Calculated properties

Crystal & System & Method & Shortest non-bonded adsorbate C to surface H distance [Å] & Maximum adsorption-induced Hf–N bond length change [Å] \\
\hline
Hf(NMe2)4 adsorbed on 4H-SiC(000-1), with one H on each top C atom & adsorbed without dissociation, 1.02/nm² & r2SCAN+rVV10 & 2.63 & 0.012 \\